Calculated properties

Cu3TaTe2Se2 (F-43m), temperature: 900, doping: 19 by r²SCAN with spin-orbit coupling -> electron conductivity effective mass at 900 K and a carrier concentration of 10¹⁹ cm⁻³ 3.01 mₑ, peak thermoelectric power factor (PF) for electrons at 900 K with a constant relaxation time of 10 fs 16.3 μW/(cm K²), doping-optimised n-type power factor along the most favourable axis at 900 K for a 10 fs scattering time 16.3 μW/(cm K²), hole conductivity effective mass at 900 K and a carrier concentration of 10¹⁹ cm⁻³ 0.94 mₑ, power factor S²σ at optimal hole doping at 900 K for a relaxation time of 10 fs 36.5 μW/(cm K²), doping-optimized p-type power factor along the most favorable axis at 900 K for a 10 fs scattering time 36.5 μW/(cm K²)
monoclinic CaRe4BeB3 (P2) by r²SCAN -> volume 13.1 Å³ per atom